formula	space group	case	functional	electron affinity χ [eV]
(100)-oriented Al2CaSe4 surface	#97	t_film = 14.9 Å	DFT-PBEsol	3.35
ordered ZrS1.75Se0.25	#8	freestanding sheet, 2 layers thick	DFT (LDA)	5.58
MgLa2SiO6	I4/m	(100) surface, 10.7 Å film	optPBE-vdW	2.55
PtS8Sn3	#10	freestanding sheet, 2 layers thick	r2SCAN+D3(BJ)	4.83
(11-20)-oriented AlAs3GaIn surface	#156	t_film = 10.3 Å	SCAN	4.13
(11-20)-oriented Bi2Hg surface	#164	t_film = 9.0 Å	r2SCAN+D4	3.68
S4TeZr	#10	freestanding sheet, 3 layers thick	optB86b-vdW	4.94
(100)-oriented BGeNaO4 surface	#82	t_film = 7.2 Å	LAK	1.77